tetragonal PdBaP (space group I4_1md) by r2SCAN+SOC → N(E) within ~0.2 eV of E_F 0.575 states/eV per atom
cubic AlZnCoRh (space group F-43m) by HSE06 → N(E) within ~0.2 eV of E_F 0.256 states/eV per atom, Fermi velocity averaged over the Fermi surface 8.486 10⁵ m/s
Sn2AsTe (space group R-3m), (11-20) surface, 8.4 Å film by PBEsol → N(E) within ~0.2 eV of E_F 0.316 states/eV per atom
hexagonal Al3Ni2IrY3 (space group P-62m), (10-10)-oriented surface, 6.0 Å thick film by r2SCAN+rVV10 → N(E) within ~0.2 eV of E_F 0.710 states/eV per atom